* clean c-TaN(100) with a distorted structure, surface Ta atom (bonded to 5 N, and to C of the adsorbate; 0.5 Å below the adsorbate-free surface's top heavy atom) beside reacted acetylacetone (enol) (split into C5H7O (on Ta) and OH (on Ta)), coverage 0.65 per nm²: PBEsol ΔSCF on r2SCAN+rVV10 geometries (remark: its lab check passed, but had no case like this; the thin slab distorts; the surface is metastable, as it has a lower form; the slab is probably too thin, so it may be 0.4 eV off; its calibration, in a metal, may not carry over; other products may be lower) Ta 4f7/2 XPS peak position on a Fermi-referenced binding-energy scale calibrated with one measured line 23.34 eV